Calculated properties

Compound  Space group  Theory  Wavelength (dip in reflectance) [nm]  Reflectance (dip in reflectance) [%]
Au2Mg3Zn9  Immm  r²SCAN  480  70
WPt2  Immm  r²SCAN  580  53
Ni2Si3Y3  Cmcm  r²SCAN  440  41
Cu2HfPd5  I4/mmm  r²SCAN  610  58
Ba4GaZn  P4/mmm  r2SCAN+rVV10  690  54
Pt5RhW2  Amm2  r²SCAN  520  58
VWC  P3m1  r²SCAN  530  48
Sr3Zn4  Cmcm  r²SCAN  510  56
BaZnAs2  Cmcm  r2SCAN+rVV10  690  29
Ca2RhCu  Amm2  r²SCAN  410  44
Au2Ba3Bi2  C2/m  r2SCAN+rVV10  730  31
AsCu3Se4  P-43m  r²SCAN  540  27
Zr3Ir2CuGa2Al  Amm2  r²SCAN  390  47
Sn5Te6  R-3m  r2SCAN+rVV10  440  59
Au4Ga8SiSr  P4mm  r²SCAN  600  58
La2Co3  P-3m1  r2SCAN+rVV10  500  52